Within r²SCAN, monazite-type BiPO4(110) is found to have an E_vac − E_VBM of 7.55 eV.
rhombohedral ScInS2(0001) in R-3m was studied in r2SCAN+rVV10, where its E_vac − E_VBM equals 4.70 eV.
Within r2SCAN+rVV10, rhombohedral W6OBr3Cl7(01-18) in R32 is found to have an E_vac − E_VBM of 5.04 eV.
The (001) surface of Ba2LuHO3 in P4/nmm was studied in r2SCAN+rVV10, where its E_vac − E_VBM equals 4.04 eV.
Within r2SCAN+rVV10, the (001) surface of Tl2WO4 in C2 is found to have an E_vac − E_VBM of 5.59 eV.
Within r²SCAN, rhombohedral Be2TiO4(21-31) in R-3 is found to have an E_vac − E_VBM of 7.77 eV.
Within r2SCAN+rVV10, the (100) surface of NaIn3Se3 in Pnnm is found to have an E_vac − E_VBM of 4.50 eV.
Within r2SCAN+U+rVV10, the (20-1) surface of Fe2O(NO3)4 in C2 is found to have an E_vac − E_VBM of 8.37 eV.
monoclinic SrCu2ThS4(100) in P2/m was studied in r²SCAN, where its E_vac − E_VBM equals 5.58 eV.
Within r2SCAN+rVV10, the (001) surface of Y2Bi4O8Te in I4/mmm is found to have an E_vac − E_VBM of 5.10 eV.
The (102) surface of Zn3BeS4 in I-42m was studied in r2SCAN+rVV10, where its E_vac − E_VBM equals 6.44 eV.
The (100) surface of Mg2Hf3Se8 in P213 was studied in r2SCAN+rVV10, where its E_vac − E_VBM equals 6.18 eV.
tetragonal Ta2O5(001) in I4_1/amd was studied in r²SCAN, where its E_vac − E_VBM equals 5.88 eV.
orthorhombic Li5MgSbSe2(010) in Imm2 was studied in r2SCAN+rVV10, where its E_vac − E_VBM equals 3.85 eV.
The (010) surface of NH4AgZn2F6 in Pmn21 was studied in r²SCAN, where its E_vac − E_VBM equals 6.84 eV.
Within r2SCAN+rVV10, tetragonal NaGaSe2(110) in I-42d is found to have an E_vac − E_VBM of 5.68 eV.
Within r²SCAN, the (11-1) surface of TlZnB5O10 in P21/c is found to have an E_vac − E_VBM of 7.00 eV.
tetragonal RbIn8As7Te2(001) in P-4m2 was studied in r²SCAN, where its E_vac − E_VBM equals 2.15 eV.
trigonal MgSi4C4O(0001) in P-3m1 was studied in r2SCAN+rVV10, where its E_vac − E_VBM equals 3.03 eV.
trigonal HgSb2O6(0001) in P-31m was studied in r2SCAN+rVV10, where its E_vac − E_VBM equals 7.49 eV.
A (001) slab of tetragonal NbO(AsO4) in P4/n was studied in r2SCAN+rVV10, where its E_vac − E_VBM equals 9.34 eV.
trigonal Bi3Al3W2Se13(0001) in P312 was studied in r2SCAN+rVV10, where its E_vac − E_VBM equals 4.36 eV.
orthorhombic NaAlO2(001) in Pnma was studied in r2SCAN+rVV10, where its E_vac − E_VBM equals 4.52 eV.
Within r2SCAN+U+rVV10, the (110) surface of Y2Cu2O5 in Pna21 is found to have an E_vac − E_VBM of 4.46 eV.
Within r²SCAN, the (0001) surface of LaYI2Cl4 in R32 is found to have an E_vac − E_VBM of 7.30 eV.
Within r2SCAN+rVV10, rhombohedral TlDyS2(0001) in R-3m (remark: 4f levels left out) is found to have an E_vac − E_VBM of 4.50 eV.
The (10-10) surface of InAlO3 in P63/mmc was studied in r²SCAN, where its E_vac − E_VBM equals 5.75 eV.
Within r2SCAN+rVV10, tetragonal SrPbTe2(100) in I4_1/amd is found to have an E_vac − E_VBM of 4.73 eV.
A (001) slab of orthorhombic MgZnAlO2(BO3) in Pbam was studied in r²SCAN, where its E_vac − E_VBM equals 6.10 eV.
orthorhombic LiAlC(011) in Pnma was studied in r²SCAN, where its E_vac − E_VBM equals 3.09 eV.
Within r²SCAN, orthorhombic AlSi4C4N(010) in Pmn2_1 is found to have an E_vac − E_VBM of 4.36 eV.
Within r²SCAN, orthorhombic Na2CaGeO4(010) in Pmn2_1 is found to have an E_vac − E_VBM of 4.92 eV.